First-principles data

We ran MACE-MPA-0 (machine-learned potential) on Co3Pt4Cu (No. 123) and found that its bulk elastic modulus is 221 GPa.

When Hf2FeN (No. 160) is calculated with MACE-MPA-0 (machine-learned potential), the bulk elastic modulus is 127 GPa.

We ran MACE-MPA-0 (machine-learned potential) on Y3Co7Ru2 (R-3m) and found that its bulk elastic modulus is 136 GPa.

We ran EAM (force field) on CoNiCu2 (No. 187) and found that its bulk elastic modulus is 133 GPa.

When ZrCoNiCu (No. 47) is calculated with HSEsol, the bulk elastic modulus is 190 GPa.

When Fe2PtMn2Ni2 (No. 12) is calculated with MACE-MPA-0 (machine-learned potential), the bulk elastic modulus is 148 GPa.

When Sr4BaS5 (I4/m) is calculated with PET-MAD-S 1.6 (machine-learned potential), the bulk elastic modulus is 51 GPa.

We ran PET-OMat-S (machine-learned potential) on Pd2In3Bi (No. 42) and found that its bulk elastic modulus is 73 GPa.